V_As–2H complex near the Al₂O₃/Ga-terminated GaAs(001) interface, 1.7 Å inside GaAs from interface 1, the cation-terminated top GaAs (001) surface capped by Al₂O₃
functional: HSE
remark: one site in one model; shallow levels aren't counted; includes a wider rearrangement of the stack
energetically favoured charge state with E_F at the top of the GaAs valence band: 1 e
stable charge q at the GaAs conduction-band edge Fermi level position: -1 e